Within LAK on r2SCAN geometries, an O atom (bonded to 2 In and 1 Ga; 2.75 Å from the defect) at interstitial H (charge +1; as a hydroxyl; nearest metals In at 2.3 Å, Ga at 2.4 Å, In at 2.5 Å, Ga at 2.6 Å and Ga at 2.9 Å) in amorphous InGaZnO<sub>4</sub> (a-InGaZnO<sub>4</sub>) (remark: such values missed their lab check; a learned potential made the glass) is found to have a ¹⁷O C_Q of 4.99 MHz.